Simulation summary

Cu [Fm$\bar{3}$m, no. 225], (7 7 $\bar{1}$)-oriented surface, unreconstructed, vicinal to (110) | RPBE on rescaled PBEsol geometries (remark: not checked against measurements) | work function: 4.2 eV